r2SCAN+rVV10 run on CsTl3F4 (Pm), (20-1) surface finished: surface energy σ = 0.3 J m⁻²